Calculated properties

Task: estimate the PBEsol ΔSCF on r2SCAN+rVV10 geometries result for a C atom (in C2H3O2; bonded to 2 O and C) of reacted acetic acid (split into C2H3O2 (on Al) and H (on O)) on Al2O3 (amorphous, bare surface) (at a coverage of 0.90/nm²) (remark: one small patch, and a learned potential made the glass; other products may be lower; less sure, as electrons probably drifted into a level that the hole pulls down).
Answer: C 1s binding energy (referenced to the vacuum level of the adsorbate-free surface, calibrated to one measured line) 294.39 eV

Task: estimate the LC-ωPBE-D3(BJ)/SMD//B3LYP-D4 result for H3O⁺-assisted hydrolysis of In(OH)2(H2O)–NHIn(OH)2(H2O) (a cluster mimicking InN) at the In–N bond in water (3 additional explicit water molecules, 1 M etchant, hydrolysis) (remark: this method missed its lab check; includes the metal's uptake of water; the metal may hold too few waters; forms with a further bridge, which can be much lower, were left out).
Answer: reactant-complex free energy at 25 °C, referenced to the free reactants -77.3 kJ/mol, TS ΔG relative to infinitely separated reactants, In-N cleavage and H transfer, 25 °C 6.4 kJ/mol and Gibbs free energy of the product complex relative to the separated reactants at 25 °C -91.6 kJ/mol

Task: estimate the r²SCAN result for an extra Sr atom in hydrogenated amorphous silicon carbide (SiC:H) with 42% H (charge +2, mean over cells' lowest sites) (remark: the glass is a bond-switching model).
Answer: net magnetic moment (spin) 0.0 Bohr magnetons

Task: estimate the ωB97X-D3(BJ) result for the formation of RuH2(SiH3)2(PF3)3 from RuH2(PF3)3 and Si2H6 by gas-phase oxidative addition (remark: an atom bridges the metal and another atom in the product; the path may end in a higher isomer of the product).
Answer: Hirshfeld charge on Ru in the product -0.01 e